DFT results

compound & symmetry & case & theory & remark & result & expt. \\
\hline
In1 Ni3 & #194 & magnesium replacing nickel, site fraction 1/18 & r2SCAN meta-GGA & doubtful & substitutional energy -0.05 eV & - \\
B1 Pt2 & #70 & - & PET-MAD-S 1.6 (machine-learned potential) & - & lowest zone-centre optic mode frequency (negative when imaginary) 39.17 1/cm & - \\
L12 CrPt3 & Pm-3m & (311) surface, 7.0 Å film & PET-OMat-S (machine-learned potential) & - & surface energy per unit area 2.17 J m⁻² & - \\
Ga1 In1 O1 Y4 & #6 & - & SevenNet-l3i5 (machine-learned potential) & - & volume per atom 26.0 A^3/atom & - \\
Te6 Ti2 Zr1 & #162 & nanosheet, 2-layer-thick film & rev-vdW-DF2 & - & average DOS within approximately ±0.2 eV of the Fermi level 0.453 states/eV per atom & - \\
Ag6 As1 P1 Se8 & #6 & - & DFT (PBEsol) & - & aggregate shear-wave velocity VS 1.327 km s⁻¹; Debye temperature derived from elastic moduli 155.4 K & - \\
Cd7Se3Te4 & R3m & As substituting for Te (site 1 of 4), 1 in 12 & MS1 & doubtful: the moment doesn't fit the electron count, so bands are partly filled on this k-mesh & net spin magnetization integrated over the cell 0.523 μ_B; maximum site-projected spin moment 0.062 μ_B & - \\
PtCuAl & P-3m1 & (11-20) surface, 4.2 Å film & HSE06 hybrid DFT & doubtful & average DOS within approximately ±0.2 eV of the Fermi level 0.343 states/eV per atom & - \\
Al2 Bi1 P1 & #122 & - & PBEsol+D3(BJ) & - & volume per atom 24.7 A^3/atom & - \\
Cd1 Se4 Te1 Zn4 & #5 & - & r2SCAN meta-GGA & - & electron effective mass m* 0.11 m_e & - \\
MgIn₂Se₄ (magnesium indium selenide) & #121 & sulfur replacing selenium, 5% S-doped & DD-RSH-CAM & doubtful: the k-mesh, or the interpolation on it, may be too coarse & calculated maximum gap around the Fermi energy 2.495 eV; calculated HOMO-LUMO gap 2.495 eV & - \\
AsPN2F4 & Cm & - & PET-MAD-S 1.6+D3(BJ) (machine-learned potential) & - & volume per atom 13.9 A^3/atom & - \\
Ag2 Ga2 Zn3 & #12 & (001) surface plane, 19.6 Å thin film & PET-OMAD-S (machine-learned potential) & - & surface energy per unit area 0.80 J m⁻² & - \\
ScAg8Zn2 & C2/m & (110) surface, 4.0 Å film & optPBE-vdW & doubtful: it includes the strain energy of another functional's geometry & surface energy per unit area 1.06 J m⁻² & - \\
As1 Cd1 Na1 & #62 & (010) surface plane, 8.9 Å thin film & DFT (PBEsol) & - & surface energy per unit area 0.53 J m⁻² & - \\
Co2 Cu1 Ni2 & - & (10-10) slab, ≈8-Å-thick layer, indices in the ordered crystal's lattice basis & HSE06 hybrid DFT & doubtful & E_vac − EF 3.92 eV & - \\
Fe1 Rh2 Ti3 & #123 & (101) surface plane, 11.2 Å thin film & DFT (PBEsol) & - & surface energy per unit area 2.62 J m⁻² & - \\
Cd1 Cu2 S4 Si1 & #31 & - & HSE06 hybrid DFT & - & calculated electronic band gap 2.37 eV & band gap 2.45 eV (orthorhombic) \\
Cd1 Hg1 Se3 Zn1 & #8 & (010) surface plane, 10.5 Å thin film & Stillinger-Weber (force field) & - & surface energy per unit area 0.73 J m⁻² & - \\
LaRh2Si2N & I4/mmm & - & DFT (PBEsol) & - & average DOS within approximately ±0.2 eV of the Fermi level 0.380 states/eV per atom; polycrystalline shear modulus in the Voigt-Reuss-Hill approximation 76.58 GPa; Hill-averaged Young's modulus 201.1 GPa; c11 245.5 GPa; c12 145.3 GPa; c13 123.7 GPa & - \\
La3AgAl3Ge2 & P31m & neutral Ag-on-Al antisite, 27-atom cell, from the pure elements & DFT (PBEsol) & - & formation energy 0.11 eV & - \\
N4 V1 Zr4 & #87 & - & MS-PBEl & doubtful: it includes the strain energy of another functional's geometry & formation energy -1.41 eV atom⁻¹ & - \\
CaCo4P2 & P42/mnm & Zr substituting for Ca, 1 in 4 & DFT (PBEsol) & - & average DOS within approximately ±0.4 eV of the Fermi level 1.000 states/eV per atom & - \\
SrMgZn & P4/nmm & (101) surface, 7.9 Å film & HSE03 & - & average DOS within approximately ±0.2 eV of the Fermi level 0.671 states/eV per atom & - \\
1T-titanium disulfide & - & vanadium replacing titanium, site fraction 1/9 & rVV10 & - & substitutional energy 1.63 eV & - \\
Hf2 S5 Se3 Sn2 & #156 & neutral hafnium self-interstitial, supercell size: 48 atoms & DFT-LDA & - & maximum site-projected spin moment 0.001 μ_B & - \\
LiIrBi2O6 & R3 & Si substituting for Bi (site 2 of 2), 1 in 6 & DFT (PBEsol) & - & substitutional energy -2.19 eV & - \\
Pd1 S8 Ti4 & #119 & (110) surface plane, 9.9 Å thin film & HSE06 hybrid DFT & doubtful: it includes the strain energy of another functional's geometry & surface energy per unit area 0.32 J m⁻² & - \\
Te1 Zr3 & #123 & (110) surface plane, 5.2 Å thin film & HSE06 hybrid DFT & - & calculated electronic band gap 0.00 eV & - \\
Ba1 Cr2 O8 Tl2 & #166 & neutral oxygen vacancy defect (2-fold site), 26-atom supercell, elemental reference states & r2SCAN meta-GGA & doubtful & formation energy 3.95 eV & - \\
CeCoGe3 & I4mm & (100) surface, 6.4 Å film & DFT (PBEsol) & - & net magnetic moment μ 0.10 μB/atom & - \\
Cu2 F2 H3 K1 O8 P2 & #12 & - & HSE06 hybrid DFT & doubtful & calculated maximum gap around the Fermi energy 3.941 eV & - \\